Calculated properties

Crystal; System; Theory; Remark; Result
a shorted capacitor of polar (Pca21) Hf0.5Zr0.5O2 (001) on Ti-ended TiN(111) and under Ta-ended TaN(111); 8 cation planes thick, ordered alloy, rock-salt TiN and rock-salt TaN strained to fit the film, abrupt single-domain model, polarization counted from cubic fluorite, polarized toward the top interface; spin-polarized r2SCAN+rVV10 on geometries relaxed without spin; the same calculation in HSE06 missed its lab check; "EC − EF at the interface that the polarisation points away from 1.03 eV; conduction-band offset from the electrode Fermi level (P toward the interface) 1.80 eV; p-type SBH (polarization away from the interface) 3.60 eV; hole Schottky barrier height with polarization pointing toward the interface 2.82 eV"
*Si(CH₃)₂(OC(CH₃)(CHC(CH₃)(O))) → *acac + *Si(CH₃)₂ step on copper (111); acac: acetylacetonate; r2SCAN+rVV10//rev-vdW-DF2; not checked against measurements; ΔrE for separately adsorbed species 0.64 eV
wurtzite ZnO; complex formed by S replacing O and Na replacing Zn (SO–NaZn), charge +1, atom: Na with 5 O at 2.16 to 2.72 Å, 3 Zn at 2.61 to 2.79 Å and 1 S at 2.68 Å, part of the defect; r2SCAN ΔSCF; such values missed their lab check, which had only other elements; "Na 1s XPS chemical shift vs. Na on the Zn site (q = -1) 1.72 eV; initial-state contribution to the Na 1s core-level shift relative to substitutional Na on the Zn site in charge state -1 1.87 eV; final-state screening term in ΔEB(Na 1s) relative to Na_Zn(q = -1) -0.15 eV"
elementary step SiH₄(ads) + I(ads) → SiH₃(ads) + HI(ads) on Si-terminated NbSi₂(101̄2) at a precoverage of 5.2 I nm⁻²; periodic surface cell of 1.53 square nanometres; harmonic transition-state theory on RPBE//rev-vdW-DF2; "the layer rearranges into a higher form than its reference, and a lower one may exist; an adsorbed state may be short-lived; the barrier may be too high, as the path starts above the reactants' lowest state"; log10 of the backward rate constant in site⁻¹ s⁻¹ at 300 °C and unit coverages -4.1